{"formula": "GaAl7N8", "sg": "Cm, no. 8", "xc": "r²SCAN", "elastic constant C44 [GPa]": 132, "elastic constant C55 [GPa]": 119, "elastic constant C66 [GPa]": 119, "elastic constant C15 [GPa]": -0.1, "elastic constant C25 [GPa]": -0.7, "elastic constant C35 [GPa]": 0.5}
{"formula": "PrAgPb", "sg": "P63mc", "xc": "HSE06", "undoped thermopower at 300 K with ∇T along a [uV/K]": -14, "undoped thermopower at 600 K with ∇T along a [uV/K]": -20, "undoped thermopower at 900 K with ∇T along a [uV/K]": -22, "c-axis Seebeck coefficient α_c (undoped, T = 300 K) [uV/K]": -29, "c-axis Seebeck coefficient α_c (undoped, T = 600 K) [uV/K]": -50, "c-axis Seebeck coefficient α_c (undoped, T = 900 K) [uV/K]": -58}
{"formula": "MgAlO(PO4)", "sg": "P2_1/c, no. 14", "xc": "r²SCAN", "√⟨u_a²⟩ of P at 298 K [Å]": 0.064, "√⟨u_b²⟩ of P at 298 K [Å]": 0.064, "rms vibrational amplitude of phosphorus in the c direction at 298 K [Å]": 0.072, "√⟨u_a²⟩ of O at 298 K [Å]": 0.091, "√⟨u_b²⟩ of O at 298 K [Å]": 0.088, "rms vibrational amplitude of oxygen in the c direction at 298 K [Å]": 0.095}
{"formula": "Li8TaNb7O24", "sg": "R3, no. 146", "case": "conduction-band electrons", "xc": "r2SCAN with spin–orbit coupling", "Seebeck coefficient α for a doping density of 1e+18/cm³ at 900 K [uV/K]": -841, "Seebeck coefficient α for a doping density of 1e+19/cm³ at 900 K [uV/K]": -643, "Seebeck coefficient α for a doping density of 1e+20/cm³ at 900 K [uV/K]": -444, "Seebeck coefficient α for a doping density of 1e+21/cm³ at 900 K [uV/K]": -246}